Computed values

With DFT-PBEsol, we obtain for Al5As4Sb (I-4m2) (remark: doubtful) a hole eff. mass (directional harmonic avg.) of 0.231 m₀.
With r²SCAN+rVV10, we obtain for TaVMoWO11 (R3m) (remark: doubtful) a hole eff. mass (directional harmonic avg.) of 2.561 m₀.
With DFT-PBEsol, we obtain for Cs<sub>3</sub>KP<sub>2</sub>O<sub>6</sub>F<sub>2</sub> (Pmn2<sub>1</sub>, #31) (remark: doubtful) a hole eff. mass (directional harmonic avg.) of 5.623 m₀.
Calculations on Sn<sub>2</sub>GeSeTe<sub>2</sub> (P3m1, #156) with WC (remark: doubtful: the gap is so narrow that the bands may be inverted) yield a hole eff. mass (directional harmonic avg.) of 0.120 m₀.
Calculations on LiSc2NbO6 (Pm) with DFT-PBEsol (remark: doubtful) yield a hole eff. mass (directional harmonic avg.) of 2.314 m₀.
Calculations on Ge2Sb4Se3Te5 (Cm) with rev-vdW-DF2 yield a hole eff. mass (directional harmonic avg.) of 0.298 m₀.
With rev-vdW-DF2, we obtain for a 2D form of CdPSe<sub>3</sub> (R-3, #148) (2 layers) a hole eff. mass (directional harmonic avg.) of 0.570 m₀.
With DFT-PBEsol, we obtain for NaAuCu<sub>2</sub>Hg<sub>2</sub>I<sub>8</sub> (F222, #22) a hole eff. mass (directional harmonic avg.) of 0.480 m₀.
With DFT-PBEsol, we obtain for Cs<sub>4</sub>Cd<sub>3</sub>PbBr<sub>12</sub> (Im-3m, #229) a hole eff. mass (directional harmonic avg.) of 0.496 m₀ and an enthalpy of mixing ΔH<sub>mix</sub> from the Pm-3m end members CsPbBr<sub>3</sub> and CsCdBr<sub>3</sub> of -4.551 meV per atom.
Calculations on Cu<sub>3</sub>AgO<sub>2</sub> (R-3m, #166) with DFT-PBE yield a hole eff. mass (directional harmonic avg.) of 0.578 m₀, a polycrystalline shear modulus in the Voigt-Reuss-Hill approximation of 9.80 GPa, a VRH Young's modulus of 28.00 GPa, a maximum zone-centre vibrational frequency of the computational cell of 603.6 cm⁻¹, a Hill-averaged Poisson ratio of 0.429 and a polycrystalline longitudinal sound velocity of 3.570 km/s.
Calculations on AlInGa6As8 (I-42m) with DFT-PBEsol yield a hole eff. mass (directional harmonic avg.) of 0.103 m₀.
With DFT-r2SCAN, we obtain for Ge<sub>2</sub>CSi<sub>3</sub>N<sub>8</sub> (Pm, #6) a hole eff. mass (directional harmonic avg.) of 1.159 m₀.
Calculations on Li<sub>4</sub>AlTaO<sub>6</sub> (Amm2, #38) with vdW-DF-C09 yield a hole eff. mass (directional harmonic avg.) of 2.012 m₀.
With DFT-PBEsol, we obtain for ScAlSi<sub>2</sub>O<sub>7</sub> (C2, #5) (remark: doubtful) a hole eff. mass (directional harmonic avg.) of 2.755 m₀.
With DFT-PBE, we obtain for RuSeTe (Pmn2<sub>1</sub>, #31) a hole eff. mass (directional harmonic avg.) of 0.582 m₀, a polycrystalline shear modulus in the Voigt-Reuss-Hill approximation of 72.02 GPa, a VRH Young's modulus of 179.2 GPa, a Hill-averaged Poisson ratio of 0.244 and a polycrystalline longitudinal sound velocity of 5.127 km/s.
Calculations on CsPbIBr<sub>2</sub> (P4/mmm, #123) with DFT-PBE yield a hole eff. mass (directional harmonic avg.) of 0.171 m₀.
With PBE+D3(BJ), we obtain for CaZn<sub>3</sub>F<sub>8</sub> (Pm-3m, #221) a hole eff. mass (directional harmonic avg.) of 2.190 m₀.
With RPBE, we obtain for ZrSi<sub>4</sub>GeN<sub>8</sub> (I-4, #82) (remark: doubtful) a hole eff. mass (directional harmonic avg.) of 2.286 m₀.
With DFT-PBEsol, we obtain for Cd<sub>4</sub>H<sub>5</sub>F<sub>3</sub> (P-43m, #215) a hole eff. mass (directional harmonic avg.) of 0.400 m₀.
With mBJ, we obtain for α-quartz GeO<sub>2</sub> (P3<sub>2</sub>21, #154) (remark: doubtful) a hole eff. mass (directional harmonic avg.) of 5.774 m₀.
With DFT-PBE, we obtain for Na2BiSbO4 (C2) a hole eff. mass (directional harmonic avg.) of 1.027 m₀, a polycrystalline shear modulus in the Voigt-Reuss-Hill approximation of 20.96 GPa, a VRH Young's modulus of 52.76 GPa, a maximum zone-centre vibrational frequency of the computational cell of 564.1 cm⁻¹, an enthalpy of mixing ΔH<sub>mix</sub> from the C2/c end members NaBiO<sub>2</sub> and NaSbO<sub>2</sub> of -0.930 meV per atom and a Hill-averaged Poisson ratio of 0.259.
With PBE+D3(BJ), we obtain for a 2D form of SnSSe (P2/m, #10) (2 layers) a hole eff. mass (directional harmonic avg.) of 0.450 m₀.
With DFT-PBE, we obtain for SnHfSiO<sub>6</sub> (P2, #3) (remark: doubtful) a hole eff. mass (directional harmonic avg.) of 3.040 m₀.
With DFT (LDA), we obtain for RbNaF<sub>2</sub> (P4/mmm, #123) (remark: doubtful) a hole eff. mass (directional harmonic avg.) of 1.880 m₀.